crystal	symmetry	case	theory	remark	change in rigid work of separation per W atom relative to the pure crystal [eV]	ideal cleavage strength (rigid separation, estimated at the opening where the r2SCAN stress peaks) [GPa]	relative change in peak traction compared with the pure crystal, estimated at the r2SCAN peak opening [%]
TiN	Fm$\bar{3}$m, #225	cleavage through a sheet of W on Ti sites in the (100) plane, 1 W per 4 primitive 2D cells (2.79 nm⁻²), neutral cell, cleavage plane between layers 2.12 Å apart, both faces expose Ti and N	r2SCAN+rVV10 on r2SCAN geometries	not checked against measurements	0.17	35.8	5.5